Computed values

According to r2SCAN meta-GGA, Y3Pd2Ga7 (space group R-3m) has a near-Fermi-level density of states (DOS, window half-width ≈ 0.4 eV) of 0.404 states/eV per atom.